Calculated properties

We ran harmonic transition-state theory on RPBE//rev-vdW-DF2 on the reaction Mo(PhMe)2* + O* → Mo(cyclo[C(CH2)CHCHCHCHCH])(PhMe)* + OH* on Mo(110) and found that its log10(k_f/s⁻¹) at 200 °C, per site at unit coverages is -1.0, its log10(k_f/s⁻¹) at 300 °C, per site at unit coverages is 1.3, its log10(k_f/s⁻¹) at 400 °C, per site at unit coverages is 3.0 and its common logarithm of the rate constant of the back reaction in s⁻¹ per site, at 300 °C and unit coverages is -6.5. We ran scalar-relativistic ωB97M-V on a two-atom system of uncharged Ar and Ta in free space (zero of energy at infinitely separated atoms, lowest electronic state obtained) (remark: not checked against measurements) and found that its interatomic potential energy U(r) at r = 0.3 Å is 7626.7 eV, its interatomic potential energy U(r) at r = 0.35 Å is 5092.4 eV, its interatomic potential energy U(r) at r = 0.4 Å is 3517.4 eV, its interatomic potential energy U(r) at r = 0.45 Å is 2470.4 eV, its interatomic potential energy U(r) at r = 0.5 Å is 1768.3 eV and its interatomic potential energy U(r) at r = 0.6 Å is 971.9 eV. We ran ωB97X-D3(BJ) on the gas-phase protolysis Si(CH3)3(N(CH3)2) + HI → SiI(CH3)3 + HN(CH3)2 and found that its Si-I distance (new bond, first product) is 2.45 angstrom, its Si–I Mayer bond order in the first product (new bond) is 1.06, its Hirshfeld charge q(Si) in the first product is 0.35 e, its r_H–N (new bond in product 2) is 1.01 angstrom and its Mayer bond index for the H-N bond formed in the second product is 0.98. When the gas-phase reaction CuMe → Cu + Me is calculated with PBE0-D3(BJ), the bond dissociation enthalpy (BDE) at 298 K is 229.2 kJ mol⁻¹ and the entropy of reaction at 298 K and 1 bar is 116 J/(mol K). We ran rev-vdW-DF2 on the reaction of adsorbed NH₃ with adsorbed Cl to form adsorbed NH₂ and adsorbed HCl on the (110) surface of CsCl-structured RuSi terminated by both Ru and Si (remark: this method missed its lab check) and found that its activation barrier with respect to the separately adsorbed reactants is 1.32 eV. We ran PBEsol ΔSCF on r2SCAN+rVV10 geometries on an N atom (in C6H18HfN3; bonded to 2 C and Hf, and to Ga of the surface) of the adsorbed product of the step O-H* + Hf(NMe2)4 → O-Hf(NMe2)3* + HNMe2 on amorphous InGaZnO₄ surface at a coverage of 6.9 OH per nm² (adsorbed at an areal density of 0.86/nm²) (remark: its lab check passed, but had no case like this; one small patch, and a learned potential made the glass; the surface is metastable, as it has a lower form; the product may have lower forms) and found that its N 1s BE (vs. E_vac of the adsorbate-free surface, one-point calibration to experiment) is 403.51 eV. We ran rev-vdW-DF2 on an ordered monolayer of the amine C10H6F17N (R-NH2 → RNH2*, R = 1H,1H,2H,2H-perfluorodecyl) on bare (110)-oriented tungsten surface (areal density 3.54 nm⁻², 1-molecule supercell) (remark: this kind of calculation missed its lab check) and found that its z_max(molecules) − z_max(uncoated surface), excluding H atoms is 14.6 angstrom. We ran rev-vdW-DF2 on atomic C adsorbed on Rh(111) precovered with 6.0 O per nm² (1.01 nm² cell) and found that its d_min(C–Rh), adsorbate C to surface Rh is 1.88 angstrom. When H interstitial at the (111) coherent twin boundary in carborundum in F-43m, no. 216 (rotational twin, charge state +1) is calculated with HSE06 on r2SCAN geometries (remark: not checked against measurements), the minimum segregation energy over sites in the planar fault, for the side of the polar fault on which the defect has the lower energy, negative if bound to the fault is 0.046 eV and the minimum segregation energy over sites near the planar fault, for the side of the polar fault on which the defect has the lower energy, negative if bound to the fault is -0.008 eV. When V_Ti in free-standing monolayer TiS₃ is calculated with dielectric-dependent range-separated hybrid r2SCAN (remark: the same atoms are lower as another defect; such values missed their lab check), the (0/-) charge transition level above the VBM is 1.03 eV, the (0/-) charge transition level below the CBM is 0.48 eV and the ε(0/-1) vs. vacuum is -5.00 eV. When the gas-phase ion-pair formation e⁻ + Mo(MeCp)(CO) → Mo(MeCp)⁻ + CO⁺ + e⁻ is calculated with PBE0-D3(BJ)//ωB97X-D3(BJ) (remark: not checked against measurements; a ground state's spin is unsure), the E_th (thermochemical, 0 K) is 15.46 eV. When a vacancy on the N sublattice in zinc-blende boron nitride (charge 0, spin 1/2, about D2d symmetry, nucleus: N with 4 B at 1.56 Å, 2.9 Å from the atom with the most spin, mean of 2 alike) is calculated with DD-PBE0 on HSE06 geometries, the a_iso(¹⁴N) is 0.38 MHz, the ¹⁴N dipolar HFCC A_dip (A∥ = A_iso + 2A_dip) is 0.15 MHz, the ¹⁴N nuclear quadrupole coupling constant is -0.10 MHz and the spin-up minus spin-down electron count in the atom's Voronoi cell is 0.000 electrons. When a two-atom system of uncharged K and W in free space (zero of energy at infinitely separated atoms, lowest electronic state obtained) is calculated with scalar-relativistic Hartree-Fock (remark: not checked against measurements; lacks spin-orbit coupling, which matters here), the interatomic potential energy U(r) at r = 2.8 Å is 0.540 eV. We ran r2SCAN ΔSCF on r2SCAN+rVV10 geometries on a C atom (in C13H17HfO; bonded to 3 C) of the adsorbed product of the step O-H* + Hf(MeCp)2Me(OMe) → O-Hf(MeCp)2(OMe)* + CH4 on hydroxylated α-Al₂O₃ (0001) facet with bridge-bonded OH at a surface concentration of 15.3/nm² (adsorbed at an areal density of 0.73/nm²) (remark: its lab check passed, but had no case like this; the product may have lower forms) and found that its C 1s BE (vs. E_vac of the adsorbate-free surface, one-point calibration to experiment) is 287.28 eV. We ran r2SCAN+rVV10 on cubic zinc-blende Al₀.₈₃Sc₀.₁₇N with 2.08% of the cations substituted by In (fully relaxed Al₃₉Sc₈InN₄₈ supercell, one special quasi-random structure) (remark: not checked against measurements) and found that its relative energy with respect to the wurtzite phase is 70.5 meV per formula unit. When reacted SiH4 (split into SiH2 (on Ru) and 2 × H (on Ru)) on bare RuAl (110) substrate (adsorbed at an areal density of 1.00/nm²) is calculated with r2SCAN on r2SCAN+rVV10 geometries (remark: other products may be lower), the post-adsorption work function φ is 4.95 eV.